DFT results

formula, symmetry, theory, remark, highest optical phonon frequency at Γ [cm-1]
TiW2S2Se4, "P3m1, trigonal", GFN1-xTB (tight binding), doubtful: it relaxed to a cell whose proportions differ from the given one's by over 8%; without LO-TO splitting, 345